Computed values

According to r²SCAN on HSE06 geometries, C at the N position neighboring a N-site vacancy (CN–VN) in h-BN in P63/mmc, hexagonal (measured cell parameters, net charge +1, electron spin 1/2, defect symmetry close to Cs) has a total net spin on boron atoms of 0.10 electrons, a total net spin on carbon atoms of 0.57 electrons and a total net spin on nitrogen atoms of 0.32 electrons.